[r2SCAN+U] InW₃O₉ (P6mm, hexagonal): net spin moment with SOC = 0.29 μB per formula unit